Computed values

GaAl5PAs5 (P3m1)
functional: SevenNet-l3i5 (machine-learned potential)
shear modulus (Hill average): 21.45 GPa
Young's modulus (Hill average): 59.10 GPa
elastic constant C11: 96.90 GPa
elastic constant C12: 58.69 GPa
elastic constant C13: 72.74 GPa
elastic constant C33: 149.2 GPa

CoPt2Cu (Pmmm)
functional: MACE-MPA-0 (machine-learned potential)
shear modulus (Hill average): 82.80 GPa
Young's modulus (Hill average): 219.5 GPa
Poisson's ratio (Hill average): 0.325
longitudinal speed of sound in a polycrystal: 4.538 km/s
transverse speed of sound in a polycrystal: 2.309 km/s
elastic Debye temperature: 321.9 K

Fe5Pt2Ni3 (P4/mmm)
functional: PET-OMat-S (machine-learned potential)
shear modulus (Hill average): 97.60 GPa
Young's modulus (Hill average): 247.9 GPa
elastic constant C11: 353.9 GPa
elastic constant C12: 47.87 GPa
elastic constant C13: 136.5 GPa
elastic constant C33: 265.5 GPa

TiPdZn2 (P4/mmm)
functional: SevenNet-0 (machine-learned potential)
remark: doubtful: it relaxed to a cell whose proportions differ from the given one's by over 8%
shear modulus (Hill average): 28.42 GPa
Young's modulus (Hill average): 79.76 GPa
elastic constant C11: 157.7 GPa
elastic constant C12: 116.8 GPa
elastic constant C13: 132.0 GPa
elastic constant C33: 168.0 GPa

Nb3MoSi8 (P2/m)
functional: PET-OMAD-S (machine-learned potential)
shear modulus (Hill average): 113.7 GPa
Young's modulus (Hill average): 278.0 GPa

gold(I) chloride (P42/ncm)
functional: r2SCAN+D3(BJ)
shear modulus (Hill average): 6.58 GPa
Young's modulus (Hill average): 17.84 GPa
elastic constant C11: 27.15 GPa
elastic constant C12: 22.32 GPa
elastic constant C13: 16.18 GPa

LiScVS4 (P2/m)
functional: SevenNet-l3i5 (machine-learned potential)
shear modulus (Hill average): 15.60 GPa
Young's modulus (Hill average): 40.70 GPa
Poisson's ratio (Hill average): 0.305
longitudinal speed of sound in a polycrystal: 4.397 km/s
transverse speed of sound in a polycrystal: 2.330 km/s
elastic Debye temperature: 290.1 K

ScInN2 (R3m)
functional: PET-OMat-S+D3(BJ) (machine-learned potential)
shear modulus (Hill average): 46.20 GPa
Young's modulus (Hill average): 124.2 GPa
elastic constant C11: 216.3 GPa
elastic constant C12: 103.7 GPa
elastic constant C13: 84.63 GPa
elastic constant C33: 219.3 GPa

LiBa2ReO6 (Fm-3m), same cell size and shape as LiSr2ReO6
functional: GGA-PBEsol
shear modulus (Hill average): 69.05 GPa
Young's modulus (Hill average): 179.4 GPa
elastic constant C11: 216.1 GPa
elastic constant C12: 115.6 GPa
elastic constant C44: 85.41 GPa

B4AsPN2 (P-42m)
functional: GGA-PBEsol
shear modulus (Hill average): 194.2 GPa
Young's modulus (Hill average): 449.6 GPa
elastic constant C11: 413.6 GPa
elastic constant C12: 108.4 GPa
elastic constant C13: 113.4 GPa
elastic constant C33: 474.4 GPa

TiSnS4 (P3m1)
functional: MACE-MPA-0+D3(BJ) (machine-learned potential)
shear modulus (Hill average): 25.80 GPa
Young's modulus (Hill average): 65.15 GPa
elastic constant C11: 139.7 GPa
elastic constant C12: 39.61 GPa
elastic constant C13: 14.44 GPa
elastic constant C33: 51.88 GPa

lithium gallium selenide (R3m)
functional: SevenNet-0 (machine-learned potential)
shear modulus (Hill average): 12.01 GPa
Young's modulus (Hill average): 31.76 GPa
elastic constant C11: 54.71 GPa
elastic constant C12: 30.17 GPa
elastic constant C13: 14.78 GPa
elastic constant C33: 45.15 GPa

HfAuAl (F-43m)
functional: GGA-PBEsol
shear modulus (Hill average): 63.41 GPa
Young's modulus (Hill average): 164.8 GPa
elastic constant C11: 203.0 GPa
elastic constant C12: 104.3 GPa
elastic constant C44: 74.97 GPa

SiGe3 (P-4m2)
functional: GGA-PBEsol
shear modulus (Hill average): 53.03 GPa
Young's modulus (Hill average): 128.6 GPa
elastic constant C11: 152.9 GPa
elastic constant C12: 22.70 GPa
elastic constant C13: 48.19 GPa

GaB6P7 (R3m)
functional: MACE-MPA-0 (machine-learned potential)
shear modulus (Hill average): 72.22 GPa
Young's modulus (Hill average): 182.9 GPa
elastic constant C11: 235.0 GPa
elastic constant C12: 67.43 GPa
elastic constant C13: 73.07 GPa
elastic constant C33: 283.7 GPa

CdZnSe2 (P3m1)
functional: GGA-PBEsol
shear modulus (Hill average): 19.66 GPa
Young's modulus (Hill average): 52.85 GPa
elastic constant C11: 80.92 GPa
elastic constant C12: 44.14 GPa
elastic constant C13: 38.65 GPa